Calculated properties

compound; symmetry; case; functional; remark; substitution energy [eV]
bcc Cr; -; molybdenum at a substitutional site (Mo_Cr), 1-in-32 replacement; DFT (PBE); doubtful; 0.41
Cd2SSe; Pm, No. 6; bismuth-on-selenium substitution (Bi_Se) (site 2 of 4), 1-in-8 replacement; DFT (PBE); -; 2.51
In2AlSb3; I-4m2, No. 119; gallium-on-aluminum substitution (Ga_Al), 1-in-5 replacement; MACE-MPA-0 (machine-learned potential); -; -0.01
GeSi7; Pm, No. 6; nitrogen-on-germanium substitution (N_Ge), 1-in-4 replacement; DFT-LDA; -; 0.28
YCoGa5; P4/mmm, No. 123; nickel-on-cobalt substitution (Ni_Co), 1-in-4 replacement; DFT (PBEsol); doubtful: it includes the strain energy of another functional's geometry; 0.06
Hf8Al3Ge; P422, No. 89; zinc-on-aluminum substitution (Zn_Al) (site 2 of 3), 1-in-6 replacement; DFT (PBEsol); -; 0.53
rock-salt LuSe; Fm-3m; Y substituting for Lu, 1 in 16; PET-OMAD-S (machine-learned potential); -; -0.56
Ti2HfCN2; Imm2, No. 44; iron-on-titanium substitution (Fe_Ti) (site 2 of 2), 1-in-10 replacement; DFT (PBEsol); -; 4.07